PbCuAsS₄ [No. 82] (I4̄ chemical order, 33% hetero-pairs) was studied in r²SCAN, where its density of states N(E) averaged over approximately EF ± 0.4 eV equals 0.465 states/eV per atom and its relative energy vs. the I4̄ ordering with 100% heteroatomic pairs equals 101.0 meV per atom.
lanthanum copper oxide (LaCu₃O₄) [No. 223] (external pressure of 8 GPa) was studied in HSE, where its density of states N(E) averaged over approximately EF ± 0.4 eV equals 0.297 states/eV per atom.
intermetallic Au₃Ag₄Cu₂Bi₃ [No. 156] was studied in r²SCAN (remark: doubtful), where its density of states N(E) averaged over approximately EF ± 0.4 eV equals 0.271 states/eV per atom.
intermetallic FeNi₉Pd₂ [No. 123] was studied in r²SCAN, where its density of states N(E) averaged over approximately EF ± 0.4 eV equals 0.937 states/eV per atom, its spin polarization near the Fermi level equals -70.00 % and its highest spin magnetic moment among all atomic sites equals 3.133 μB.
tantalum cobalt selenide (TaCoSe₅) [No. 63] (+2.25% [100] uniaxial strain, lateral dimensions fixed) was studied in HSE, where its density of states N(E) averaged over approximately EF ± 0.4 eV equals 0.347 states/eV per atom.
MoCrSb4 [Cm] was studied in HSE, where its density of states N(E) averaged over approximately EF ± 0.4 eV equals 0.294 states/eV per atom and its highest spin magnetic moment among all atomic sites equals 3.481 μB.
DyPo [No. 166] was studied in r²SCAN, where its density of states N(E) averaged over approximately EF ± 0.4 eV equals 2.186 states/eV per atom and its highest spin magnetic moment among all atomic sites equals 4.259 μB.
intermetallic TiTa₂CoAl₈ [No. 25] was studied in r²SCAN, where its density of states N(E) averaged over approximately EF ± 0.4 eV equals 0.481 states/eV per atom.
intermetallic Ti₂AgAl₃ [No. 194] was studied in GGA-PBEsol, where its density of states N(E) averaged over approximately EF ± 0.4 eV equals 0.821 states/eV per atom, its spin polarization near the Fermi level equals -8.57 % and its highest spin magnetic moment among all atomic sites equals 0.307 μB.
tungsten (W) [No. 139] was studied in GGA-PBEsol, where its density of states N(E) averaged over approximately EF ± 0.4 eV equals 0.783 states/eV per atom.
Zr3CN2 [P-6m2] was studied in GGA-PBEsol, where its density of states N(E) averaged over approximately EF ± 0.4 eV equals 0.261 states/eV per atom.
Within AM05, NbMoW₂Ru₄Co₈ [No. 107] (external pressure of 7.5 GPa) is found to have a density of states N(E) averaged over approximately EF ± 0.4 eV of 0.892 states/eV per atom.
Within r²SCAN, ruthenium indium phosphide (Ru₆In₅P) [No. 71] (using the Ru₆Al₅P cell parameters) is found to have a density of states N(E) averaged over approximately EF ± 0.4 eV of 0.549 states/eV per atom.
Within TM, intermetallic V₁₀Os [No. 12] (remark: doubtful: the cell isn't fully relaxed) is found to have a density of states N(E) averaged over approximately EF ± 0.4 eV of 1.312 states/eV per atom.
TaW3S7Se [P3m1] was studied in r2SCAN+D3(BJ), where its density of states N(E) averaged over approximately EF ± 0.4 eV equals 0.185 states/eV per atom.
zirconium tantalum carbide (Zr₃TaC₂) [No. 12] was studied in GGA-PBEsol, where its density of states N(E) averaged over approximately EF ± 0.4 eV equals 0.566 states/eV per atom, its isotropic shear modulus μ (Hill approximation) equals 67.47 GPa, its aggregate Young's modulus Y (VRH) equals 176.8 GPa, its highest zone-center phonon frequency of the computed cell equals 635.9 cm⁻¹, its Poisson's ratio (Voigt–Reuss–Hill average) equals 0.310 and its polycrystalline P-wave velocity equals 5.416 km/s.
Ba₄Mo₂SO₇ [No. 12] was studied in mBEEF, where its density of states N(E) averaged over approximately EF ± 0.4 eV equals 0.391 states/eV per atom.
Within r²SCAN, palladium germanide (PdGe₂) [No. 64] (uniaxial strain ∥ [001]: +3%) is found to have a density of states N(E) averaged over approximately EF ± 0.4 eV of 0.347 states/eV per atom, a strain energy of 6.029 meV per atom and a longitudinal stress in uniaxial tension (+) or compression (−) of 3.519 GPa.
CuPt [Pmma] was studied in r²SCAN, where its density of states N(E) averaged over approximately EF ± 0.4 eV equals 0.943 states/eV per atom.
Within GGA-PBEsol, Al8N2P4SbAs [Fmm2] (+4.5% uniaxial strain along [001]) is found to have a density of states N(E) averaged over approximately EF ± 0.4 eV of 0.100 states/eV per atom, a strain energy of 7.413 meV per atom and a longitudinal stress in uniaxial tension (+) or compression (−) of 2.935 GPa.
intermetallic Hf₆SnBi₂ [No. 189] (P6̄2m chemical order, 42% hetero-pairs) was studied in HSE, where its density of states N(E) averaged over approximately EF ± 0.4 eV equals 0.419 states/eV per atom.
Within BEEF-vdW, copper indium germanide (Cu₉In₂Ge) [No. 123] (+2% (110) biaxial strain) is found to have a density of states N(E) averaged over approximately EF ± 0.4 eV of 0.334 states/eV per atom, a strain energy of 5.841 meV per atom and an average in-plane normal stress (+ tensile, − compressive) of 3.154 GPa.
intermetallic Ta₂IrAl₃ [No. 194] was studied in GGA-PBEsol, where its density of states N(E) averaged over approximately EF ± 0.4 eV equals 0.513 states/eV per atom.
lanthanum niobium zirconium oxide (La₄NbZrO₁₀) [No. 38] was studied in rMS-RPBEl, where its density of states N(E) averaged over approximately EF ± 0.4 eV equals 0.369 states/eV per atom.
Within MS1, vanadium tungsten titanium carbide (V₃WTi₂C₆) [No. 164] (using the Ta₃WTi₂C₆ cell parameters) is found to have a density of states N(E) averaged over approximately EF ± 0.4 eV of 0.497 states/eV per atom.
Within GAM, intermetallic Nb₃Mo₁₃ [No. 38] is found to have a density of states N(E) averaged over approximately EF ± 0.4 eV of 0.547 states/eV per atom.
Within SOGGA, B₃Al₅As₃Bi₅ [No. 160] is found to have a density of states N(E) averaged over approximately EF ± 0.4 eV of 0.142 states/eV per atom.
tungsten titanium molybdenum telluride (WTiMo₂Te₈) [No. 44] was studied in r2SCAN+rVV10, where its density of states N(E) averaged over approximately EF ± 0.4 eV equals 0.394 states/eV per atom.
intermetallic Fe₆PtNi [No. 139] was studied in GGA-PBEsol (remark: doubtful), where its density of states N(E) averaged over approximately EF ± 0.4 eV equals 1.214 states/eV per atom and its spin polarization near the Fermi level equals -33.00 %.
silver(II) hexafluoroantimonate (AgSb₂F₁₂) [No. 2] (+1.6% (001) biaxial strain) was studied in GAM (remark: doubtful: the average over energy may be far from the value at the Fermi level itself, and can even change the other way), where its density of states N(E) averaged over approximately EF ± 0.4 eV equals 0.257 states/eV per atom.
Nb3GeO6 [P6322] was studied in MS2, where its density of states N(E) averaged over approximately EF ± 0.4 eV equals 0.419 states/eV per atom.
Ge4SSe6Te [P3m1] was studied in rVV10, where its density of states N(E) averaged over approximately EF ± 0.4 eV equals 0.445 states/eV per atom.